HSE06 ΔSCF on r2SCAN+rVV10 geometries gives a surface Hf atom (bonded to 6 O, and to O of the adsorbate; 3.0 Å below the adsorbate-free surface's top heavy atom) beside the adsorbed product of the step O-H* + MoO2Cl2 → O-MoO2Cl* + HCl on a-HfO$_{2}$ (6.7 OH/nm²) (adsorbed at a surface density of 0.84 × 10¹⁴ per cm²) (remark: its lab check passed, but had no case like this; one small patch, and a learned potential made the glass; its calibration, in a metal, may not carry over; the product may have lower forms; less sure for a transition metal in a compound) a Hf 4f7/2 BE (vs. E$_{vac}$ of the adsorbate-free surface, one-point calibration to experiment) of 21.02 eV.